Computed values

With PBEsol+DMFT at 600 K with a fixed double counting, paramagnetic, we obtain for alpha-manganese sulfide (double counting: fixed, kelvin: 600) a maximum single-axis long-lived local moment of the paramagnetic phase from DMFT of 4.5 Bohr magnetons and a highest DMFT-calculated instantaneous local moment along the quantization axis of 4.56 Bohr magnetons.

Calculations on Li4 Ni1 O6 Sb1 [C2] (double counting: following, kelvin: 600) with PBEsol+DMFT at 600 K, paramagnetic yield a maximum single-axis long-lived local moment of the paramagnetic phase from DMFT of 1.0 Bohr magnetons and a highest DMFT-calculated instantaneous local moment along the quantization axis of 1.34 Bohr magnetons.

Calculations on Li6NiCl8 [Fm-3m] (double counting: following, kelvin: 600) with PBEsol+DMFT at 600 K, paramagnetic yield a maximum single-axis long-lived local moment of the paramagnetic phase from DMFT of 1.9 Bohr magnetons.

Calculations on high-temperature tetragonal lanthanum cuprate (u: 9.0, kelvin: 600) with PBEsol+DMFT at 600 K with U = 9 eV, paramagnetic yield a maximum single-axis long-lived local moment of the paramagnetic phase from DMFT of 0.8 Bohr magnetons and a highest DMFT-calculated instantaneous local moment along the quantization axis of 0.91 Bohr magnetons.

Calculations on ferric titanate [Cmcm] (double counting: following, kelvin: 600) with PBEsol+DMFT at 600 K, paramagnetic yield a maximum single-axis long-lived local moment of the paramagnetic phase from DMFT of 4.7 Bohr magnetons and a highest DMFT-calculated instantaneous local moment along the quantization axis of 4.73 Bohr magnetons.

Calculations on sodium ferrate(V) [I4̄2m] (double counting: following, kelvin: 600) with PBEsol+DMFT at 600 K, paramagnetic yield a maximum single-axis long-lived local moment of the paramagnetic phase from DMFT of 2.8 Bohr magnetons and a highest DMFT-calculated instantaneous local moment along the quantization axis of 3.04 Bohr magnetons.

Calculations on Cl3 Cr1 Tl1 [C2/c] (double counting: following, kelvin: 600) with PBEsol+DMFT at 600 K, paramagnetic yield a maximum single-axis long-lived local moment of the paramagnetic phase from DMFT of 3.9 Bohr magnetons and a highest DMFT-calculated instantaneous local moment along the quantization axis of 3.98 Bohr magnetons.

Calculations on Cl6 Cr1 Cs2 Mg1 [C2/m] (double counting: following, kelvin: 600) with PBEsol+DMFT at 600 K, paramagnetic yield a maximum single-axis long-lived local moment of the paramagnetic phase from DMFT of 3.9 Bohr magnetons.